Calculated properties

crystal	theory	remark	ΔE (surface-bond-breaking vs lowest-energy intact configuration) [eV]
a 2-atom Ta cluster on α-cristobalite SiO2(101) with 4.9 F per nm²	r2SCAN+rVV10	this method missed its lab check; reactions weren't searched for, so a lower one may exist	-3.14
W_6 on TiN(111) whose next N layer is fully replaced by F	r2SCAN+rVV10	an idealized termination; this method missed its lab check; reactions weren't searched for, so a lower one may exist	-6.31